{"formula": "OH/H-terminated Si(100)-(2×1) (one of each per dimer, all OH on the same side of the dimer row)", "case": "band of the symmetric Si-O stretch of O bonded to two Si (mixed with the symmetric Si-C stretch of CH3 bonded to Si; one mode per cell) at the reacting site after the step O-H* + SiMe3(NMe2) → O-SiMe3* + HNMe2, 1.2 nm² cell", "xc": "DFT-PBEsol", "remark": "the product may have lower forms", "harmonic vibrational wavenumber ν̃ [1/cm]": 537}
{"formula": "β-Si3N4(0001) functionalized with NH2 at 6.0/nm² and NH at 6.0/nm²", "case": "band of the twist of NH2 bonded to Hf and Si (mixed with the wag of NH2 bonded to Hf and Si; one mode per cell) at the reacting site after the step N-H* + HfI4 → N-HfI3* + HI, 1.5 nm² cell", "xc": "DFT-PBEsol", "remark": "such values missed their lab check in r2SCAN+rVV10; the product may have lower forms", "harmonic vibrational wavenumber ν̃ [1/cm]": 940}
{"formula": "zinc-blende InP", "sg": "F-43m", "case": "P on In's site, charge +1, Td symmetry, local vibrational mode: the 3rd highest of 4, mostly of atoms other than the defect's P, in a phonon gap", "xc": "DFT-r2SCAN", "remark": "its lab check passed, but had no case like this; the structure changed as it relaxed; the cell may be too small; less sure, as it changed much with one k-point", "ω_harm [1/cm]": 249}
{"formula": "(101)-oriented alpha-cristobalite SiO2 with 4.9 Q3 Si-OH surface sites per nm²", "case": "loss peak (mostly the symmetric C-H stretch of CH3 bonded to Si) in the infrared difference spectrum (after less before, reacting groups only, field normal to the surface, 20 cm-1 line width) of the step O-SiMe3* + MgCp2 → O-Mg(C5H5)* + Si(C5H5)Me3 (earlier: SiMe3(NMe2) binds at O-H and loses NMe2 as HNMe2), 1.6 nm² cell", "xc": "r2SCAN+rVV10", "remark": "such values missed their lab check in r2SCAN+rVV10; the product may have lower forms", "harmonic vibrational wavenumber ν̃ [1/cm]": 3010}